Calculated properties

[HSE06 hybrid DFT] LaPdCuLi in R3m: mean density of states in a window of roughly ±0.2 eV centred on EF = 0.397 states/eV per atom, mean Fermi velocity ⟨vF⟩ = 5.362 10⁵ m/s
[DFT (PBEsol)] NiGe₃S₂Te₂ in R3̄m, on the lattice of SnGe3S2Te2: mean density of states in a window of roughly ±0.2 eV centred on EF = 0.494 states/eV per atom, spin polarization P close to the Fermi level = -23.38 %, maximum local spin moment = 1.036 μB
[HSE06 hybrid DFT] Sr4Au3Sb in I4/mmm: mean density of states in a window of roughly ±0.2 eV centred on EF = 0.499 states/eV per atom, VRH shear modulus G = 19.62 GPa, Hill-averaged Young's modulus = 50.25 GPa, elastic stiffness coefficient c11 = 61.67 GPa, elastic stiffness coefficient c12 = 29.91 GPa, elastic stiffness coefficient c13 = 23.35 GPa
[DFT (PBEsol)] Pt2Ge3Se5 in R-3m, at 3 GPa (remark: doubtful): mean density of states in a window of roughly ±0.2 eV centred on EF = 0.413 states/eV per atom
[HSE06 hybrid DFT] C38-type manganese aluminum germanide, +1% uniaxial strain along [100], other dimensions held: mean density of states in a window of roughly ±0.2 eV centred on EF = 0.257 states/eV per atom, spin polarization P close to the Fermi level = -9.62 %, maximum local spin moment = 3.871 μB [measured: unstrained MnAlGe (Cu2Sb type, P4/nmm): ordered moment 1.7 μB (for Mn, M(I) site)]
[EV93] Al4BN4As in R3m: mean density of states in a window of roughly ±0.2 eV centred on EF = 0.089 states/eV per atom
[r2SCAN+rVV10] WVSe₄ in Cmm2: mean density of states in a window of roughly ±0.2 eV centred on EF = 0.482 states/eV per atom
[DFT (PBEsol)] Ta₃Co in Cmmm, at 8 GPa: mean density of states in a window of roughly ±0.2 eV centred on EF = 1.093 states/eV per atom, mean Fermi velocity ⟨vF⟩ = 3.141 10⁵ m/s
[DFT-LDA] PbZn₄Se₅ in I4/mmm: mean density of states in a window of roughly ±0.2 eV centred on EF = 0.158 states/eV per atom
[DFT (PBEsol)] CoRhAl in F4̄3m, on the lattice of CoCuAl: mean density of states in a window of roughly ±0.2 eV centred on EF = 0.768 states/eV per atom, mean Fermi velocity ⟨vF⟩ = 3.391 10⁵ m/s, spin polarization P close to the Fermi level = -57.87 %, maximum local spin moment = 1.559 μB
[DFT (PBEsol)] SnSTe in P2/m: mean density of states in a window of roughly ±0.2 eV centred on EF = 0.210 states/eV per atom
[r2SCAN meta-GGA] Sc₂AlCo₃ in R3̄m, on the lattice of Sc2FeCo3: mean density of states in a window of roughly ±0.2 eV centred on EF = 1.258 states/eV per atom, VRH shear modulus G = 54.16 GPa, Hill-averaged Young's modulus = 145.2 GPa, elastic stiffness coefficient c11 = 253.9 GPa, elastic stiffness coefficient c12 = 106.6 GPa, elastic stiffness coefficient c13 = 108.4 GPa
[HSE06 hybrid DFT] CoNi₄Cu₃ in P2/m, +2% biaxial strain in the (001) plane: mean density of states in a window of roughly ±0.2 eV centred on EF = 0.280 states/eV per atom, spin polarization P close to the Fermi level = -19.51 %, maximum local spin moment = 2.252 μB
[DFT-LDA] Sc₂FeAlC in P4/mmm, at 3 GPa: mean density of states in a window of roughly ±0.2 eV centred on EF = 0.538 states/eV per atom
[BLYP] Ag4CuNiSn2 in Pm, +0.5% uniaxial strain along [100] (remark: doubtful: it relaxed to a cell whose proportions differ from the given one's by over 8%): mean density of states in a window of roughly ±0.2 eV centred on EF = 0.394 states/eV per atom, E_strain = 0.060 meV atom⁻¹, uniaxial stress σ (positive in tension) = 0.181 GPa
[r2SCAN meta-GGA] IrCo4NiGa2 in R-3m: mean density of states in a window of roughly ±0.2 eV centred on EF = 0.501 states/eV per atom, spin polarization P close to the Fermi level = -31.74 %, maximum local spin moment = 1.694 μB